DFT results

Within rVV10, a sheet of BSe in Fmm2 (4 layers) is found to have an EA of 3.36 eV.

Within v2-sregTM, a NdTeCl(001) slab in P4/nmm (slab thickness = 8.0 Å) is found to have an EA of 5.42 eV.

A 2D slab of ordered MoS0.5SeTe0.5 in C2/m (1 ML) was studied in HSEsol (remark: doubtful), where its EA equals 3.35 eV.

an ordered In0.25Al0.75As0.75Sb0.25(010) slab in Cm (slab thickness = 6.3 Å) was studied in mBEEF, where its EA equals 4.95 eV.

Within TASK, a P4N6O(010) slab in Pnnm (slab thickness = 6.9 Å) is found to have an EA of 3.48 eV.

Within DFT-LDA, a sheet of Hf2ZrSn2S10 in Cm (2 layers) is found to have an EA of 6.16 eV.

an ordered Cd0.5Zn0.5Te(110) slab in Pmc21 (slab thickness = 7.7 Å) was studied in r2SCAN meta-GGA, where its EA equals 3.55 eV.

a CsNaZnS2(100) slab in C2/c (slab thickness = 10.0 Å) was studied in HSE06 hybrid DFT, where its EA equals 2.70 eV.

Within HSE06+D3, a 2D slab of Mg2Ga2S5 in P-3m1 (1 ML) is found to have an EA of 3.51 eV.

a Cs5H4Br(110) slab in C2/m (slab thickness = 13.0 Å) was studied in BEEF-vdW, where its EA equals 1.59 eV.

Within HSE06 hybrid DFT, a (010)-oriented film of CaPb2Te3 (≈10 Å thick, Ca → Zn substitution at the outermost Ca sites) is found to have an EA of 4.29 eV.

A 2D slab of La2SeF2Cl2 in R-3m (2 layers thick) was studied in HISS, where its EA equals 3.58 eV.

a BaGaSbF(100) slab in P4/nmm (slab thickness = 9.6 Å) was studied in r²SCAN+D3(BJ)-ATM+SOC, where its EA equals 3.07 eV.

Within HISS, the (001) surface of NaCdAs in Pnma (8.0 Å film) is found to have an EA of 2.64 eV.

The (010) facet of lapieite (CuNiSbS3) (slab thickness = 11.1 Å) was studied in HSE06 hybrid DFT, where its EA equals 4.46 eV.

Within revTPSS, a 2D slab of Sr2CaI6 in C2/m (2 layers thick) is found to have an EA of 2.70 eV.

an YInSe3(010) slab in P21/m (slab thickness = 8.3 Å) was studied in HSE12, where its EA equals 3.86 eV.

Within HSE06 hybrid DFT, the neutral Te vacancy (site 5 of 5) in a sheet of In2Ga4Te5Se (supercell size: 36 atoms) (remark: doubtful) is found to have an EA of 3.64 eV.

A 2D slab of YHBrI in R3m (2 layers thick) was studied in TASK (remark: doubtful), where its EA equals 2.42 eV.

a RbHS(100) slab in Cmcm (slab thickness = 4.9 Å) was studied in DFT (PBEsol), where its EA equals 1.43 eV.

Within HSE06 hybrid DFT, a Na5HCl4(100) slab in I4/mmm (slab thickness = 3.9 Å) is found to have an EA of 1.54 eV.

a PdTeI(001) slab in P42/mmc (slab thickness = 11.2 Å) was studied in r2SCAN meta-GGA, where its EA equals 5.48 eV.

The neutral Te vacancy (site 1 of 3) in a sheet of ordered W0.5Mo0.5Se0.5Te1.5 (supercell size: 36 atoms) was studied in HSE06 hybrid DFT (remark: doubtful), where its EA equals 4.03 eV.

Within r²SCAN+D3(BJ), a 2D slab of LaFAt2 in R3m (1 ML) is found to have an EA of 3.50 eV.